Simulation summary

MgZn$_{4}$S$_{5}$ (I$\bar{4}$)
functional: GW (G₀W₀@HSE06)
computed bandgap energy: 4.3 eV

NaBaBO$_{3}$ (C2/m)
functional: HSE06 hybrid DFT
computed bandgap energy: 5.6 eV

Ca$_{4}$N$_{2}$S (Cmcm)
functional: GW (G₀W₀@HSE06)
computed bandgap energy: 2.3 eV

GeSeS (P21/c)
functional: HSE06 hybrid DFT
computed bandgap energy: 2.9 eV

TmAgS$_{2}$ (I4$_{1}$md)
functional: HSE06+D3
remark: 4f levels left out
computed bandgap energy: 1.9 eV

Hf3GeO8 (I-42m)
functional: HSE06 hybrid DFT
computed bandgap energy: 6.4 eV

LuMoO$_{4}$ (C2/c)
functional: r2SCAN+U
computed bandgap energy: 1.2 eV

CdAlAsSe (R3m)
functional: HSE06 hybrid DFT
computed bandgap energy: 1.9 eV